Calculated properties

| crystal | symmetry | expt. | method | result |
|---|---|---|---|---|
| ordered Ga₀.₅Al₀.₅N | P3m1, #156 | - | DFT-LDA | density 4.842 g/cm³; mean distance to the nearest neighbour 1.896 Å |
| CdSe | Fm3̄m, #225 | CdSe (cadmoselite, P63mc): density = 5.6738 g/cm³ (X-ray density) | GGA-PBEsol | density 7.101 g/cm³; mean distance to the nearest neighbour 2.818 Å; lattice constant a 5.636 Å; shortest distance from Cd to another atom 2.818 Å |
| Hg3Zn | I4/mmm | - | GGA-PBEsol | density 13.22 g/cm³; mean distance to the nearest neighbour 3.089 Å; lattice constant a 4.369 Å; lattice constant c 8.782 Å; shortest distance from Hg to another atom 3.089 Å |
| MgEr | Pm3̄m, #221 | a = 3.748 Å (CsCl type) | GGA-PBEsol | density 5.829 g/cm³; mean distance to the nearest neighbour 3.285 Å; lattice constant a 3.793 Å; mean distance from the Er site to its 8 nearest neighbours 3.285 Å |
| B20 NiSi | P213 | NiSi (B31 (MnP type), Pnma): density = 5.86 g/cm³ | GGA-PBE | density 6.250 g/cm³; mean distance to the nearest neighbour 2.365 Å; lattice constant a 4.518 Å; mean distance from the Ni site to its 13 nearest neighbours 2.588 Å |
| SnWS₃Se | P3m1, #156 | - | r2SCAN+D3(BJ) | density 6.377 g/cm³; mean distance to the nearest neighbour 2.518 Å; lattice constant a 3.403 Å; lattice constant c 12.40 Å; mean distance from the W site to its 6 nearest neighbours 2.508 Å |
| Li₂Hf₂O₅ | P4/mmm, #123 | - | GGA-PBE | density 6.107 g/cm³; mean distance to the nearest neighbour 2.150 Å; lattice constant a 3.947 Å; lattice constant c 7.871 Å; mean distance from the Li site to its first shell of neighbours 2.983 Å |
| TiWCo4 | F-43m | - | GGA-PBEsol | density 11.12 g/cm³; mean distance to the nearest neighbour 2.440 Å; lattice constant a 6.536 Å; mean distance from the W site to its 16 nearest neighbours 2.740 Å |